First-principles data

We ran optB88-vdW on the scandium cobalt iridium oxide Sc$_{2}$CoIrO$_{6}$ (space group C2/m, #12) (remark: doubtful) and found that its hole mass (harmonic mean over directions) is 2.273 m_e.